orthorhombic La2Rh2Au (No. 65) by DFT (r2SCAN) => ρ 9.73 g/cm³, formation energy ΔEcp relative to the most competing phases 8 meV/atom, cohesive energy 5.23 eV atom⁻¹, DOS(EF) 0.55 per eV per atom
Mn5Si3-type Zr5Si3 (10-12) surface (No. 193) by DFT (r2SCAN) => vacuum work function 3.80 eV
orthorhombic ordered CaSe0.8S0.2 (No. 71) by DFT (r2SCAN) => formation energy per atom -2.35 eV atom⁻¹
rhombohedral NiRh4Si2 (No. 166), double counting: fixed, kelvin: 600 by r²SCAN+DMFT at 600 K with a fixed double counting => proportion of states on the magnetic ions at the poorer edge of the DMFT band gap, defined as 0 if the gap is absent or set by a broad band 0.00 %
rucklidgeite (PbBi2Te4) (No. 166) by HSE06 with spin-orbit coupling => difference between the direct and fundamental band gaps (HSE06+SOC) 0.06 eV, HSE06 band gap reduction due to spin-orbit coupling 0.62 eV, band gap calculated using HSE06 without spin–orbit coupling 0.78 eV
Ti3SnO8 (P2) by r²SCAN+U => magnetization M 0.00 μB/atom
tetragonal Zr3Ge2 (No. 127) by the RPA on the bulk modulus (on r²SCAN's orbitals) => bulk modulus K calculated within the RPA 134.6 GPa
orthorhombic diarsenic pentaselenide (No. 43) by diffusion Monte Carlo on cohesion (with LDA's fixed nodes) => DMC atomization energy per atom 2.67 eV atom⁻¹
monoclinic Mn2FeAsO6 (No. 14) by DFT (r2SCAN) => ρ 5.65 g/cm³, cohesive energy 4.76 eV atom⁻¹
orthorhombic indium orthovanadate (No. 63) by r²SCAN+rVV10 => magnetization M 0.00 μB/atom
tetragonal Fe3Co7 (No. 123) by DFT (r2SCAN) => ρ 8.58 g/cm³, formation energy ΔEcp relative to the most competing phases 1 meV/atom, cohesive energy 4.84 eV atom⁻¹, DOS(EF) 0.54 per eV per atom
monoclinic Li5NbO5 (No. 12) by DFT (r2SCAN) => bulk modulus B 108 GPa
monoclinic iron titanium trioxide (No. 9) by the RPA on a reaction (on r²SCAN's orbitals, with some energies from r²SCAN+U) (remark: from its rivals) => RPA average voltage vs. Li down to 1.5 V 2.21 V
Sc5As4Te (P63/mmc) by DFT (r2SCAN) => bulk modulus B 87 GPa
orthorhombic Lu3Mn4Ge4 (015) surface (No. 71) by DFT (r2SCAN) => vacuum work function 3.83 eV
orthorhombic Ti3AlO (130) surface (No. 63) by DFT (r2SCAN) => specific surface energy 1.81 J m⁻²